r²SCAN gives cubic antiperovskite Mg<sub>3</sub>NSb (biaxially strained by +1.6% in the (001) plane, cell otherwise fixed) a ΔE vs. the undeformed cell of 5.221 meV per atom and a mean in-plane stress σ<sub>∥</sub> (positive = tensile) of 3.105 GPa.

vdW-DF2 gives TaP in I4<sub>1</sub>md, tetragonal (-1.6% biaxial strain parallel to (001)) a ΔE vs. the undeformed cell of 9.946 meV per atom and a mean in-plane stress σ<sub>∥</sub> (positive = tensile) of -5.903 GPa.